Calculated properties

Q: What does HISS+SOC give for the (1 0 0) surface of NbTa₂ (I4/mmm) (8.2 Å thick film) (remark: doubtful: it includes the strain energy of another functional's geometry)?
A: The surface formation energy is 2.66 J/m^2.

Task: estimate the PBEsol result for the (10-11) surface of Ti2N (P-31m) (12.9 Å film).
Answer: surface formation energy 2.52 J/m^2

Q: What does PET-OMat-S (machine-learned potential) give for the (1 1 0) surface of VTiC (I4₁md) (6.4 Å thick film)?
A: The surface formation energy is 2.03 J/m^2.

Task: estimate the HSE06 result for the (1 0 0) surface of VTi₂C₃ (I4/mmm) (6.0 Å thick film) (remark: doubtful: it includes the strain energy of another functional's geometry).
Answer: surface formation energy 3.62 J/m^2

Task: estimate the PBEsol result for the (0 0 1) surface of AlAg₆ (C2/m) (6.3 Å thick film).
Answer: surface formation energy 1.21 J/m^2

Task: estimate the PBEsol result for the (110) surface of YbB6 (Pm-3m) (8.7 Å film).
Answer: surface formation energy 3.26 J/m^2

Q: What does TM give for the (0 1 0) surface of Ba₆PN₂ (C2/m) (6.2 Å thick film) (remark: doubtful: it includes the strain energy of another functional's geometry)?
A: The surface formation energy is 0.43 J/m^2.

Q: What does WC give for the (100) surface of In2Ga3AsSb4 (Imm2) (4.4 Å film) (remark: doubtful: it includes the strain energy of another functional's geometry)?
A: The surface formation energy is 0.44 J/m^2.

Task: estimate the HSE06 result for the (1 0 0) surface of Al₃Mn (P4₂/mnm) (9.3 Å thick film) (remark: doubtful: it includes the strain energy of another functional's geometry).
Answer: surface formation energy 1.18 J/m^2

Task: estimate the PET-MAD-S 1.6 (machine-learned potential) result for the (001) surface of ZrIr2Si (Cmcm) (6.9 Å film).
Answer: surface formation energy 2.94 J/m^2

Task: estimate the LDA result for the (10-10) surface of Ga₃As₂Sb (P31m) (12.3 Å thick film) (remark: doubtful: it includes the strain energy of another functional's geometry).
Answer: surface formation energy 0.61 J/m^2

Q: What does r²SCAN give for the (11-20) surface of Ga₂BP₃ (P3m1) (7.3 Å thick film)?
A: The surface formation energy is 0.71 J/m^2.

Task: estimate the HSE06 result for the (110) surface of LiCaCoH6 (F-43m) (7.1 Å film).
Answer: surface formation energy 0.59 J/m^2

Task: estimate the PBEsol result for the (001) surface of MgScNi (Cmcm) (7.5 Å film).
Answer: surface formation energy 1.40 J/m^2

Q: What does HSE06 give for the (001) surface of PtPd4Cu4 (I4/mmm) (7.4 Å film) (remark: doubtful: it includes the strain energy of another functional's geometry)?
A: The surface formation energy is 1.50 J/m^2.

Q: What does optB88-vdW give for the (1 0 0) surface of Ti₄N₅ (I4/m) (6.6 Å thick film) (remark: doubtful: it includes the strain energy of another functional's geometry)?
A: The surface formation energy is 1.81 J/m^2.

Q: What does mBEEF give for the (1 0 0) surface of Y₃GeC (Cmcm) (7.4 Å thick film) (remark: doubtful: it includes the strain energy of another functional's geometry)?
A: The surface formation energy is 1.16 J/m^2.

Task: estimate the r²SCAN result for the (1 1 0) surface of RuTl₂Cl₂Br₄ (C2/m) (5.7 Å thick film).
Answer: surface formation energy 0.07 J/m^2

Q: What does r²SCAN give for the (1 0 0) surface of Ni₅Pt₂Co₂ (C2/m) (10.2 Å thick film)?
A: The surface formation energy is 2.54 J/m^2.

Task: estimate the r²SCAN result for the (0 1 0) surface of CrNbTe₅ (P2₁/m) (9.6 Å thick film).
Answer: surface formation energy 0.59 J/m^2

Q: What does r²SCAN give for the (1 0 0) surface of SrBa₂Cl₆ (Immm) (10.1 Å thick film)?
A: The surface formation energy is 0.29 J/m^2.

Task: estimate the N12 result for the (100) surface of Ca2AsH (P4/nmm) (8.7 Å film).
Answer: surface formation energy 0.62 J/m^2

Task: estimate the PET-OMat-S (machine-learned potential) result for the (1 0 0) surface of Ni₄YSb₂ (P4₂/mnm) (3.7 Å thick film).
Answer: surface formation energy 1.26 J/m^2

Q: What does r²SCAN give for the (0 1 0) surface of WTi₂CaO₈ (C2/m) (9.6 Å thick film)?
A: The surface formation energy is 1.00 J/m^2.